Simulation summary

Task: estimate the PBEsol result for NbVW₂ [#225].
Answer: elastic constant C44 61.36 GPa, Drude plasma energy ħω_p averaged over directions 7.744 eV, product of resistivity and electron mean free path, averaged over directions 6.680 10⁻¹⁶ Ω m², Poisson's ratio (Voigt–Reuss–Hill average) 0.361, longitudinal sound speed in the polycrystalline material 5.078 km s⁻¹ and polycrystalline transverse sound velocity 2.365 km s⁻¹

Task: estimate the PBEsol result for ZrSc₃Fe₂Pd₂ [#107].
Answer: bulk modulus 137 GPa